* RuAl (110) surface, bare before adsorption, with 1.0 × 10¹⁴ Cl atoms/cm² adsorbed, reaction Cl(g) → Cl(surface), A = 1.00 nm² per surface cell: r2SCAN+rVV10 (remark: this method missed its lab check; r2SCAN+rVV10's magnetism here may be an artefact) average reaction energy from zero to this coverage -3.79 eV
* amorphous In-Ga-Zn oxide (In:Ga:Zn = 4:1:1), O atom (neighbours Ga at 1.86 Å (which has 4 O), Ga at 1.99 Å (4 O), In at 2.05 Å (4 O); 2.4 Å from the defect) at an O vacancy holding two H (charge 0; as two H on metals; the missing O was bonded to 3 In and 1 Ga; nearest metals In at 2.2 Å, In at 2.2 Å, In at 2.2 Å, Ga at 2.3 Å and In at 3.1 Å): HSE06 ΔSCF on r2SCAN geometries (remark: not checked against measurements; a learned potential made the glass) XPS chemical shift ΔEb of the O 1s level relative to its mean in the defect-free film 0.21 eV
* gaseous Hf(MeCp)(NMe2)3⁺, doublet, cation of: tris(dimethylamido)(methylcyclopentadienyl)hafnium: ωB97X-D3(BJ) zero-point vibrational energy (ZPVE) 9.773 eV
* amorphous In-Ga-Zn oxide (In:Ga:Zn = 10:1:1), O atom (bonded to 3 In and 1 Zn; 3.96 Å from the defect) at an O vacancy holding one H (charge +1; as H on metal; the missing O was bonded to 3 In; nearest metals In at 2.1 Å, In at 2.3 Å, In at 2.4 Å, In at 2.9 Å and Zn at 3.2 Å): HSE06 on r2SCAN geometries (remark: such values missed their lab check; a learned potential made the glass) ¹⁷O quadrupole coupling constant (C_Q) 2.72 MHz
* amorphous HfO2 with 6.7 F per nm², etch step *HfF4 + *O + HF(g) + HF(g) → *HfF4-F + *O-H + HF(g) (HF splitting its H-F bond over HfF4 and O, with a second HF as the proton's relay), at a site where one Hf atom starts bonded to O at 1.96, O at 2.03, O at 2.03, F at 2.16, F at 2.18, F at 2.25, F at 2.43 Å, 1.19 nm² cell: r2SCAN+rVV10 (remark: not checked against measurements; a barrierless path may exist; a higher saddle may lie on the way; one patch of a glass that a learned potential made; one site of one small amorphous model; other bonds change too; the product isn't quite the equation's; the saddle covers only a later part of the step; the saddle covers only part of the step; the saddle may be that of another motion; the surface is metastable, as it has a lower form) activation energy of the reverse reaction, measured from the adsorbed products 0.04 eV
* rhombohedral ScCl (R-3m, #166): rev-vdW-DF2 (remark: not checked against measurements; open d shells are described poorly without a U) ΔfG at T = 200 °C, harmonic, referenced to Sc(s) + Cl2(g) at p(Cl2) = 1 bar -1.372 eV per atom, ΔfG at T = 300 °C, harmonic, referenced to Sc(s) + Cl2(g) at p(Cl2) = 1 bar -1.333 eV per atom, ΔfG at T = 400 °C, harmonic, referenced to Sc(s) + Cl2(g) at p(Cl2) = 1 bar -1.294 eV per atom
* methylated a-SiO2 (SiOCH model) with 2.8 Si-CH3 and 1.4 OH per nm², RuO4 adsorbed on a full inhibitor layer of (dimethylamino)dimethyl(octyl)silane (bound by SiMe2(nOct)(NMe2) + H* → SiC10H23* + C2H7N; 0.7 per nm²), 1.45 nm² surface unit cell, gas-phase pressure of 10 Pa: transition-state theory on HSE06-D3(BJ)//r2SCAN+rVV10 (remark: not checked against measurements; one patch of a glass that a learned potential made; the slab may have a lower form; with estimated vibrations) common logarithm of the fraction of sites occupied by the intact molecule at equilibrium at 250 °C, disregarding reactions -7.8
* 2H-MoSe2, hydrogen replacing selenium (HSe): r2SCAN+rVV10 (remark: the spin is unsure) unpaired-spin count for q = +1 0.0, unpaired-spin count for q = 0 1, unpaired-spin count for q = -1 2, local magnetic moment on the H atom in charge state 0, within its PAW sphere -0.01 Bohr magnetons, local magnetic moment on the H atom in charge state -1, within its PAW sphere -0.02 Bohr magnetons
* an O vacancy holding one H in amorphous In-Ga-Zn oxide (In:Ga:Zn = 3:1:2): HISS (remark: a learned potential made the glass; not checked against measurements; leaves out sites that trap nothing; some of its traps are shallow in r2SCAN, and may ionise in a larger cell) transition energy E(+1/-1), standard deviation over sites 0.34 eV, std. dev. of ε(+1/-1) across sites, each charge state taken after any hop to lower energy 0.28 eV
* OsF3⁻ formation by gas-phase elimination of atomic F from OsF4⁻: ωB97M-V//ωB97X-D3(BJ) (remark: not checked against measurements) dissociation energy at 0 K 5.67 eV
* CuAu-ordered GaAlAs2, argon at an interstitial site (Ar_i), chemically ordered alloy: DD-RSH-CAM (remark: a lower state may be missing; this method missed its lab check) sole stable charge state 0.00 e
* an isolated pair of neutral Pd and Ta atoms, lowest electronic state found, relative to the separate atoms: scalar-relativistic MP2 (remark: not checked against measurements; lacks spin-orbit coupling, which matters here) interatomic potential at 1.8 Å -0.135 eV